First-principles data

compound; symmetry; case; method; remark; result
Mo₄Nd₂TlLiO₁₆; C2/c, monoclinic; hydrogen interstitial (Hᵢ); HSE; 4f levels left out; "E(-/0) - E_VBM 3.41 eV; E_CBM - E(-/0) 0.40 eV"
ScCuBaTe₂Se; Cmcm, orthorhombic; selenium vacancy (VSe); HSE; further charges may be stable; "E(0/2+) - E_VBM 0.58 eV; E_CBM - E(0/2+) 0.43 eV"
CaSrSi; Pnma, orthorhombic; silicon vacancy (VSi); DD-RSH-CAM; further charges may be stable; "E(+/2+) - E_VBM 0.72 eV; E_CBM - E(+/2+) 0.09 eV"
theta-Al₂O₃; C2/m, monoclinic; aluminum-site hafnium next to the oxygen vacancy (HfAl–VO); PBE0; -; "E(0/+) - E_VBM 4.91 eV; E(-/0) - E_VBM 6.05 eV"
zinc-blende GaAs; -; gallium-site sodium (NaGa); HSE; further charges may be stable; "E(-/0) - E_VBM 0.43 eV; E_CBM - E(-/0) 0.93 eV; E(2-/-) - E_VBM 0.66 eV; E_CBM - E(2-/-) 0.69 eV"
BiAgS₂; R3̄m, rhombohedral; sulfur-site fluorine (FS); HSE; further charges may be stable; "E(-/+) - E_VBM 1.03 eV; E_CBM - E(-/+) 0.08 eV"
Sn₂CdMgAs₄; I4̄, tetragonal; tin vacancy (VSn), 2d position, fractional coordinates 0, 0.5, 0.75; HSE; further charges may be stable; "E(0/2+) - E_VBM 0.20 eV; E_CBM - E(0/2+) 0.64 eV"
Sb₂Te₂S; R3̄m, rhombohedral; tellurium-on-antimony antisite (TeSb); HSE; further charges may be stable; "E(-/+) - E_VBM 0.34 eV; E_CBM - E(-/+) 0.11 eV"
chalcopyrite CdSiSb₂; -; cadmium-site promethium (PmCd); HSE; "further charges may be stable; 4f levels left out"; "E(-/+) - E_VBM 0.88 eV; E_CBM - E(-/+) 0.06 eV"
wurtzite InN; -; native nitrogen interstitial (Nᵢ); HSE; further charges may be stable; "E(2+/3+) - E_VBM 0.05 eV; E_CBM - E(2+/3+) 0.62 eV; E(+/2+) - E_VBM 0.55 eV; E_CBM - E(+/2+) 0.12 eV"
WO3; P21/c; W vacancy; r²SCAN with HSE06 band edges; -; "E(6-/2-) - E_VBM 2.43 eV; E_CBM - E(6-/2-) 0.65 eV"
CuCdAlTe3; Cm; Al on Cu's site; HSE; -; "E(0/2+) - E_VBM 1.11 eV; E_CBM - E(0/2+) 0.40 eV"
RhGeTe3; R-3; interstitial H; DD-RSH-CAM; -; "E(0/+) - E_VBM 0.13 eV; E_CBM - E(0/+) 0.39 eV; E(-/0) - E_VBM 0.28 eV; E_CBM - E(-/0) 0.24 eV"
skutterudite IrP₃; Im3̄, cubic; phosphorus vacancy (VP); HSE; -; "E(-/0) - E_VBM 0.00 eV; E_CBM - E(-/0) 0.72 eV; E(2-/-) - E_VBM 0.35 eV; E_CBM - E(2-/-) 0.38 eV; E(3-/2-) - E_VBM 0.58 eV; E_CBM - E(3-/2-) 0.14 eV"
stannite-type SnHgCu₂Te₄; -; tin-site antimony (SbSn); HSE; -; "E(0/+) - E_VBM 0.30 eV; E_CBM - E(0/+) 0.09 eV"
monoclinic ZrO₂; -; cobalt interstitial (Coᵢ); r²SCAN with HSE06 band edges; -; E(3+/4+) - E_VBM 0.36 eV
GaInAg₂S₄; I4̄, tetragonal; indium vacancy (VIn); HSE; -; "E(3-/-) - E_VBM 1.44 eV; E_CBM - E(3-/-) 0.39 eV"
IrSbAs; P2₁/c, monoclinic; arsenic-site tellurium (TeAs); DD-RSH-CAM; further charges may be stable; "E(-/+) - E_VBM 0.65 eV; E_CBM - E(-/+) 0.44 eV"
diamond cubic Si; Fd-3m; Sr on Si's site; r²SCAN with HSE06 band edges; -; "E(-/0) - E_VBM 0.70 eV; E_CBM - E(-/0) 0.45 eV"
In₂Ca₃As₄; Pnnm, orthorhombic; indium vacancy (VIn); HSE; -; "E(3-/-) - E_VBM 0.52 eV; E_CBM - E(3-/-) 0.36 eV"
CuCaAs; P6₃/mmc, hexagonal; arsenic-site oxygen (OAs); HSE; -; "E(0/+) - E_VBM 0.04 eV; E_CBM - E(0/+) 0.48 eV; E(-/0) - E_VBM 0.04 eV; E_CBM - E(-/0) 0.48 eV"
PdTa₂S₆; C2/m, monoclinic; tantalum-site tungsten (WTa); HSE; further charges may be stable; "E(0/+) - E_VBM 0.18 eV; E_CBM - E(0/+) 0.13 eV"
Ga₄CdAs₄Se; R3m, rhombohedral; cadmium-site lithium (LiCd); HSE; -; "E(-/0) - E_VBM 0.04 eV; E_CBM - E(-/0) 1.07 eV"
Sn₃TiO₈; Immm, orthorhombic; titanium-site niobium (NbTi); r²SCAN with HSE06 band edges; further charges may be stable; "E(0/+) - E_VBM 3.05 eV; E_CBM - E(0/+) 0.72 eV"